* CsLiHgTe2 [I-4m2], Sb-on-Hg substitution (Sb_Hg), 1 of 5 replaced: r2SCAN+D3(BJ) (remark: doubtful: it includes the strain energy of another functional's geometry) substitutional energy 1.7 eV
* ordered HfS0.75Se1.25 [P3m1], P-on-Se substitution (P_Se) (site 4 of 5), 1 of 20 replaced: M05-2X (remark: doubtful: a missing or small moment may come from starting with too little spin, or none) theoretical largest energy gap near the Fermi level 1.349 eV, theoretical energy gap between occupied and unoccupied states 0.000 eV, total spin magnetic moment of the cell 0.000 μ_B, maximum local spin moment 0.000 μ_B
* Cu2AsCl [P3m1], (11-20) facet, film thickness 10.0 Å: GGA-PBEsol (remark: doubtful) density of states within about 0.2 eV of the Fermi energy 0.354 states/eV per atom
* Ca2RhIr3Sn4 [P-4m2], neutral Sn vacancy (V_Sn) (site 1 of 3), pure-element reservoirs, 30-atom supercell: SG4 (remark: doubtful: it includes the strain energy of another functional's geometry) E_form 3.0 eV
* MoNi5 [P-62m], (10-10) facet, film thickness 3.8 Å: r²SCAN E_vac − E_F 4.9 eV
* Fe2Pd3Ni [C2/m]: HSE net magnetic moment μ 1.5 μB per atom
* ordered In0.2Ga0.2Al0.6Sb [Imm2], (010) facet, film thickness 8.8 Å: r²SCAN electron affinity (EA) 4.0 eV
* HfNb2Mo8 [C2/m], (100) facet, film thickness 7.8 Å: vdW-DF3-opt1 E_vac − E_F 4.1 eV
* NaInGe [F-43m], Hg-on-Na substitution (Hg_Na), 1 of 8 replaced: r²SCAN a 6.632 angstrom, mean dopant–neighbour distance over the 4 closest atoms 2.826 angstrom, change in average atomic volume 1.413 %
* AgBi3O4Br2 [Amm2], neutral O vacancy (V_O), pure-element reservoirs, 30-atom supercell: LDA E_form 3.0 eV
* ScTi2Al4 [I4/mmm], neutral native Sc interstitial (Sc_i), 28-atom simulation cell: LDA density of states within about 0.4 eV of the Fermi energy 0.825 states/eV per atom
* Fe2PtNi [R-3m]: r²SCAN density of states within about 0.2 eV of the Fermi energy 0.889 states/eV per atom, Fermi velocity averaged over the Fermi surface 3.590 10⁵ m/s, spin polarization near E_F -68.08 %, maximum local spin moment 2.995 μ_B
* W3GeSi5 [Fmm2], neutral Ge-on-W antisite (next to 3 Ge and 7 Si), 27-atom cell: optB86b-vdW density of states within about 0.4 eV of the Fermi energy 0.231 states/eV per atom
* MoWOsTe4 [P-1]: HSE theoretical bandgap energy 0.8 eV
* Y2Cu2Ga [C2/c]: HSE theoretical bandgap energy 0.0 eV
* Ti2VGe2 [P4/mbm]: HISS theoretical bandgap energy 0.0 eV